First-principles data

Ga-on-Al substitution close to the Al$_2$O$_3$/GaN(0001) heterointerface, a-Al$_2$O$_3$/GaN(000$\bar{1}$) N-face, interface 2, 4.9 Å into the a-Al$_2$O$_3$, site bonded to 5 O | HSE06 (remark: one site in one model; one charge is only metastable; includes a wider rearrangement of the stack; not converged with the cell's size; this method missed its lab check; includes rebonding) | mass-weighted structural difference between the equilibrium geometries in charge states 0 and -2: 20.7 amu^½ Å
gas-phase dissociation PMe2(OtBu) → PMe2 + OtBu | CCSD(T)//ωB97X-D3(BJ) (remark: not checked against measurements) | BDE at 0 K: 3.74 eV
PF$_2$O* → PFO* + F* on Pt(111) | harmonic transition-state theory on rev-vdW-DF2 (remark: this method missed its lab check on barriers) | base-10 logarithm of the forward reaction rate constant in s⁻¹ at 200 °C: -4.3 | base-10 logarithm of the forward reaction rate constant in s⁻¹ at 300 °C: -1.4 | base-10 logarithm of the forward reaction rate constant in s⁻¹ at 400 °C: 0.7 | log10(k$_{rev}$/s⁻¹) at 300 °C, per site at unit coverages: 7.3
β-ZrF$_4$(100) decorated with a single ZrF$_4$ unit, reaction Zr* + 4 F* + 2 Si(CH3)3(OCH3)(g) → ZrF2(OCH3)2(g) + 2 SiF(CH3)3(g) at the added Zr atom (originally bonded to 6 F), 1.54 nm^2 surface supercell | rev-vdW-DF2//r2SCAN+rVV10 (remark: r2SCAN+rVV10 missed its lab check on which materials etch) | energy of the overall reaction per atom removed: 1.10 eV